DFT results

## yttrium fluoride [#176], Ca(Y) center, growth conditions giving the lowest defect formation energy
r²SCAN with HSE06 band edges results
remark: further charges may be stable
E_form at the VBM (q = 0): 1.04 eV
E_form at the VBM (q = -1): 3.57 eV

## CaSi2O5 [P-1], Li on Ca's site, site 2i at 0.11 0.53 0.21
r²SCAN with HSE06 band edges results
remark: further charges may be stable
PL band width W(300 K) for electron capture by the 0 state: 0.81 eV

## Ta2V2C3 [#12]
DFT-r2SCAN results
total DOS at the Fermi energy calculated with SOC: 0.50 per eV per atom
atomisation energy per atom including spin-orbit effects: 7.41 eV/atom

## β-silicon nitride [#176], (C(Si) + Al(Si)) complex
DFT-HSE06 results
remark: the host may rearrange around Al_Si–C_Si(+1)
complex binding energy (Al(Si)^× + C(Si)^• → (Al(Si)–C(Si))^•, energy released on pairing): 0.63 eV

## Ba3TiS5 [#140], Cr(Ti) center
DFT-HSE06 results
(0/-) level relative to the valence band maximum: 1.03 eV
(0/-) level's depth below the conduction band minimum: 1.18 eV
(-/2-) level relative to the valence band maximum: 2.06 eV
(-/2-) level's depth below the conduction band minimum: 0.15 eV

## Cu2HgSnS4 [I-42m], Al on Sn's site
DFT-HSE06 results
(0/-) level relative to the valence band maximum: 0.03 eV
(0/-) level's depth below the conduction band minimum: 0.66 eV

## TaTe3 [#63], (041) slab, outermost layer Te, subsurface Te, Ta and Te
r²SCAN+rVV10 results
E_vac − E_F: 5.12 eV

## Sr3Sn2O7 [#63], V(O) center, 4c site at fractional coordinates (0, 0.68, 0.25), growth optimized for forming this defect
r²SCAN with HSE06 band edges results
remark: further charges may be stable; The perfect crystal gains by a distortion that a defect or a carrier set off in another calculation, so it is probably unstable at 0 K, and these numbers are for the undistorted form
formation energy with the Fermi level at midgap: -0.21 eV

## C6H4AgN5 [P-1], (021) surface, ending in H over AgCNH2, from the bulk band edges
r²SCAN+rVV10 results
E_vac − E_VBM: 5.79 eV

## Y2(CO3)3 [I213], O vacancy, site 12b at 0.48 0 0.25, in the growth that favours it most
r²SCAN with HSE06 band edges results
E_form at the VBM (q = +2): -3.87 eV
E_form at the VBM (q = +1): -0.99 eV
E_form at the VBM (q = 0): 2.29 eV
E_form at the VBM (q = -1): 8.69 eV
E_form at the VBM (q = -2): 15.68 eV

## ordered CuAlTe1.5S0.5 [#5], Al(Cu) center, growth conditions giving the lowest defect formation energy
r²SCAN+rVV10 with HSE06 band edges results
remark: further charges may be stable
E_form at the VBM (q = +2): 0.29 eV
E_form at the VBM (q = 0): 2.73 eV
E_form at the VBM (q = -1): 5.02 eV
E_form at the VBM (q = -2): 6.67 eV
E_form at the VBM (q = -3): 9.48 eV

## CuCrO2 [R-3m], (01-15) surface, ending in half a plane of Cu over CrO2
r²SCAN+U results
γ_surf: 1.56 J/m^2

## tetragonal calcium titanate perovskite, (100) slab, outermost layer O, subsurface CaTiO
DFT-r2SCAN results
shift of the outer O atoms toward the vacuum, relative to the slab midplane: -0.10 angstrom

## half-Heusler YPdSb, (111) slab, outermost layer Y, subsurface Pd
DFT-r2SCAN results
E_vac − E_F: 3.17 eV

## CuCdAlTe3 [Cm], Al vacancy, in the growth that favours it most
r²SCAN+rVV10 with HSE06 band edges results
formation energy with the Fermi level at midgap: 0.69 eV

## c-indium oxide, (V(In) + Mg(In)) complex
PBE0 results
(0/-) level relative to the valence band maximum: 1.97 eV
(-/3-) level relative to the valence band maximum: 2.93 eV

## C8H4F3N [P21/c], N vacancy, in equilibrium with the phases into which the crystal would decompose
r²SCAN+rVV10 with HSE06 band edges results
E_form at the VBM (q = +1): 2.07 eV
E_form at the VBM (q = 0): 3.04 eV
E_form at the VBM (q = -1): 7.46 eV

## ScTiSbO6 [#163], (0001) slab, outermost layer a half layer of Sc, subsurface 3 O, from the bulk band edges
DFT-r2SCAN results
E_vac − E_VBM: 8.62 eV

## carbon, Al(i) migration, diamond-cubic, q = +3
CCSD(T) embedded in RPA+ results
activation energy for 3D migration: 1.95 eV

## Ga-1212 (Sr2PrCu2GaO7), (310) slab, outermost layer Cu, subsurface Cu and Sr, from the bulk band edges
DFT-r2SCAN results
remark: 4f levels left out
E_vac − E_VBM: 4.65 eV

## Cu2Al2TeSe3 [C2], F on Te's site, in the growth that favours it most
r²SCAN with HSE06 band edges results
formation energy with the Fermi level at midgap: 2.24 eV

## YMg5Rh [#63], (100) slab, outermost layer YMg5Rh, subsurface YMg5Rh
DFT-r2SCAN results
γ_surf: 1.02 J/m^2

## boron nitride, Ni(i) migration, hexagonal, q = 0
DFT-HSE06 results
remark: In this method r2SCAN's two structures are level within 0.03 eV, so they probably aren't its own minimum and saddle, and its own barrier may be higher; this method missed its lab check
E_m in the (0 0 1) plane: 0.00 eV

## Y2MoO3(SeO3)3 [#2], H(i) center, growth conditions giving the lowest defect formation energy
r²SCAN with HSE06 band edges results
formation energy with the Fermi level at midgap: 0.69 eV